{"compound": "1T-VTe2", "space_group": "No. 164", "system": "2D slab, 4-layer slab", "method": "PBE+D3(BJ)", "N(E) within ~0.2 eV of EF [states/eV per atom]": 0.659, "spin polarization near EF [%]": -2.80, "maximum local spin moment [μB]": 0.689}
{"compound": "MgHgTe2", "space_group": "R3m", "system": "(11-20) surface, 9.2 Å film", "method": "r2SCAN", "E_vac − E_VBM [eV]": 5.61}
{"compound": "GeSe2", "space_group": "No. 122", "system": "P atom occupying a Se lattice site, 1-in-16 replacement", "method": "MACE-MPA-0 (machine-learned potential)", "substitution energy [eV]": 1.35}
{"compound": "Li2AgSn2(001) slab", "space_group": "No. 141", "system": "slab thickness = 5.0 Å", "method": "PET-OMat-S (machine-learned potential)", "γ_surf [J/m^2]": 0.76}
{"compound": "LiCuPO4", "space_group": "No. 2", "system": "N atom occupying an O lattice site (site 3 of 8), 1-in-16 replacement", "method": "PBE", "lattice parameter a [Å]": 5.788, "unit cell dimension b [Å]": 6.077, "c-axis length [Å]": 9.384, "mean nearest-neighbor distance dNN of the dopant site [Å]": 1.669, "volumetric strain based on volume per atom [%]": 0.481}
{"compound": "rutile GeO2", "space_group": "P42/mnm", "system": "neutral O interstitial, 48-atom cell, Ge-rich", "method": "PBE+D3(BJ)", "remark": "doubtful: it includes the strain energy of another functional's geometry", "E_form [eV]": 6.60}
{"compound": "3R-WS2", "system": "2D slab, 4-layer slab", "method": "PBE+D3(BJ)", "directional harmonic mean hole mass ⟨1/mh*⟩⁻¹ [m0]": 0.643}
{"compound": "Ir2PdNiSi4", "space_group": "No. 6", "method": "PW91", "remark": "doubtful: it includes the strain energy of another functional's geometry", "ΔEf [eV per atom]": -0.57}
{"compound": "HfZrTiN3", "space_group": "No. 156", "system": "neutral missing N atom (next to 3 Ti and 3 Zr), 24-atom supercell, referenced to the pure elements", "method": "PBE", "E_form [eV]": 2.81}
{"compound": "WMoGe2Si2", "space_group": "No. 38", "method": "PET-OMat-S (machine-learned potential)", "min. optical phonon freq. at Γ (imag. as negative) [1/cm]": 140.5}
{"compound": "Zr2HfPbSi2O12", "space_group": "No. 5", "method": "PBEsol", "average distance between Hf and its 4 nearest neighbours [Å]": 1.935, "average distance between Pb and its 4 nearest neighbours [Å]": 2.039}
{"compound": "CSi11", "space_group": "No. 5", "method": "LDA", "remark": "doubtful: it relaxed to a cell whose proportions differ from the given one's by over 8%", "directional harmonic mean hole mass ⟨1/mh*⟩⁻¹ [m0]": 0.242}
{"compound": "In2AlGaSe2Te2", "space_group": "No. 6", "system": "2D slab, 2-layer slab", "method": "r2SCAN+D3(BJ)", "remark": "doubtful", "EA [eV]": 4.84}
{"compound": "Al2NP(11-20) slab", "space_group": "No. 156", "system": "slab thickness = 7.0 Å", "method": "HSEsol", "E_vac − E_VBM [eV]": 5.86}
{"compound": "Ga2PSb(11-20) slab", "space_group": "No. 160", "system": "slab thickness = 4.1 Å", "method": "vdW-DF", "remark": "doubtful: it includes the strain energy of another functional's geometry", "γ_surf [J/m^2]": 0.39}
{"compound": "Ge2STe", "space_group": "Cm", "system": "(010) surface, 8.0 Å film", "method": "PBEsol", "γ_surf [J/m^2]": 0.30}
{"compound": "WMo(001) slab", "space_group": "No. 11", "system": "slab thickness = 15.4 Å", "method": "r2SCAN", "remark": "doubtful: it includes the strain energy of another functional's geometry", "γ_surf [J/m^2]": 3.62}
{"compound": "Hf3Co2Si3", "space_group": "No. 63", "method": "r2SCAN", "N(E) within ~0.4 eV of EF [states/eV per atom]": 0.664}
{"compound": "Ge5SiN8", "space_group": "No. 82", "system": "neutral missing N atom (next to 3 Ge), 28-atom supercell, referenced to the pure elements", "method": "PET-OMat-S+D3(BJ) (machine-learned potential)", "E_form [eV]": 2.39}
{"compound": "ThPt3", "space_group": "No. 194", "method": "r2SCAN", "N(E) within ~0.4 eV of EF [states/eV per atom]": 0.261}
{"compound": "Mg3ZnO4", "space_group": "No. 123", "system": "N atom occupying an O lattice site (site 3 of 3), +1.6% biaxial strain in the (001) plane, 1/16 doping", "method": "RPBE", "remark": "doubtful: the moment doesn't fit the electron count, so bands are partly filled on this k-mesh", "net spin magnetization integrated over the cell [μB]": 0.630, "maximum local spin moment [μB]": 0.222}
{"compound": "Hf3Ru3BiAsP", "space_group": "No. 174", "method": "PET-OMat-S (machine-learned potential)", "polycrystalline transverse sound velocity [km s⁻¹]": 2.236, "ΘD (elastic) [K]": 287.9}
{"compound": "Al5N2P2As", "space_group": "R3m", "system": "neutral Cu interstitial, 30-atom cell, from the pure elements", "method": "r2SCAN", "remark": "doubtful: it includes the strain energy of another functional's geometry", "E_form [eV]": 1.44}
{"compound": "Mo5As4(110) slab", "space_group": "No. 87", "system": "slab thickness = 20.3 Å", "method": "PBE", "calculated band gap Eg [eV]": 0.00}